Computed values

- FeCo2 [P-3m1], Ru substituting for Fe, 1 in 12: r²SCAN substitution energy E_sub 0.78 eV
- Ga2AlB3As6 [P1, triclinic], point defect P(As) (site 5 of 6), substituted fraction x = 1/24: HSE (remark: doubtful: it includes the strain energy of another functional's geometry) substitution energy E_sub -0.30 eV
- ordered In0.4Al0.6P [Cm, monoclinic], point defect Zn(Al) (site 2 of 3), substituted fraction x = 1/9: LDA (remark: doubtful: it includes the strain energy of another functional's geometry) substitution energy E_sub 1.44 eV
- tetragonal SrTiO3, point defect Br(O) (6-fold site), substituted fraction x = 1/24: MACE-MPA-0 (machine-learned potential) substitution energy E_sub 4.85 eV
- ordered In0.8Al0.2P0.6Sb0.4 [I-4m2, tetragonal], point defect Ge(Sb), substituted fraction x = 1/6: GGA-PBEsol (remark: doubtful: it relaxed to a cell whose proportions differ from the given one's by over 8%) substitution energy E_sub 0.59 eV
- rhombohedral BaTiO3, point defect Cd(Ti), substituted fraction x = 1/7: rMS-RPBEl (remark: doubtful: it includes the strain energy of another functional's geometry) substitution energy E_sub 9.37 eV
- Eu-Ag compound EuAg5 [P6/mmm, hexagonal], point defect Hf(Eu), substituted fraction x = 1/6: GGA-PBEsol (remark: doubtful) substitution energy E_sub 2.49 eV
- zirconium titanium antimonide Zr3Ti2Sb3 [P63/mcm, hexagonal], vanadium replacing Ti, substituted fraction x = 1/8: HSE (remark: doubtful: it includes the strain energy of another functional's geometry) substitution energy E_sub 0.82 eV
- Ba-Ir-Rh-Ga compound BaIr2RhGa4 [R-3m, rhombohedral], point defect Ni(Ir), substituted fraction x = 1/8: PET-OMat-S (machine-learned potential) substitution energy E_sub 0.35 eV
- Ti2AlC MAX phase [P63/mmc, hexagonal], point defect W(Al), substituted fraction x = 1/8: GGA-PBEsol substitution energy E_sub 2.56 eV
- Sr-Pt-Cd compound SrPt2Cd4 [P42/mnm, tetragonal], point defect Ni(Pt), substituted fraction x = 1/8: HSE substitution energy E_sub 1.50 eV
- palladium nickel germanide PdNiGe [P4/nmm, tetragonal], point defect Pt(Ni), substituted fraction x = 1/8: HSE substitution energy E_sub -0.13 eV
- Fe-Al compound FeAl6 [Cmcm, orthorhombic], point defect Hf(Al) (site 2 of 3), substituted fraction x = 1/24: GGA-PBEsol substitution energy E_sub -0.26 eV
- ordered Mg0.25Hg0.75S [P-43m, cubic], point defect In(Mg), substituted fraction x = 1/4: HSE (remark: doubtful: it includes the strain energy of another functional's geometry) substitution energy E_sub 2.21 eV
- lanthanum tin phosphide La8Sn5P [I-4, tetragonal], point defect Pb(Sn) (site 1 of 2), substituted fraction x = 1/10: r²SCAN substitution energy E_sub 0.19 eV
- Ca2FeSbO6 [P21/c, monoclinic], point defect Co(Fe), substituted fraction x = 1/4: r²SCAN (remark: not the ground state) substitution energy E_sub 1.57 eV
- Sr-Ca-Cu compound SrCa2Cu2 [P4/mbm, tetragonal], point defect Hf(Sr), substituted fraction x = 1/6: HSE (remark: doubtful: it includes the strain energy of another functional's geometry) substitution energy E_sub 1.10 eV
- RhPd3Te6 [R3], Ni substituting for Pd (site 2 of 3), 1 in 12: r²SCAN (remark: doubtful: it includes the strain energy of another functional's geometry) substitution energy E_sub 0.43 eV
- Sb6Se4Te5 [C2/m, monoclinic], point defect Br(Se) (3-fold site), substituted fraction x = 1/12: HSE06+D3(BJ) (remark: doubtful: it includes the strain energy of another functional's geometry) substitution energy E_sub -0.23 eV
- iridium boride IrB3 [P63/mmc, hexagonal], point defect Al(B) (6-fold site), substituted fraction x = 1/54: PET-OMAD-S (machine-learned potential) substitution energy E_sub 2.30 eV
- GeSi6C [Amm2], P substituting for Si (next to 1 C), 1 in 24: HSE (remark: doubtful: it includes the strain energy of another functional's geometry) substitution energy E_sub 0.33 eV
- ordered PbS0.5Te0.5 [P1, triclinic], point defect Se(S) (site 2 of 3), substituted fraction x = 1/6: GGA-PBEsol substitution energy E_sub -0.03 eV
- BaAg2GeSe4 [I222, orthorhombic], point defect Bi(Se), substituted fraction x = 1/16: PET-MAD-S 1.6 (machine-learned potential) substitution energy E_sub 2.09 eV
- vanadium selenide V5Se4 [I4/m, tetragonal], point defect Si(V) (12-fold site), substituted fraction x = 1/15: GGA-PBEsol substitution energy E_sub 1.58 eV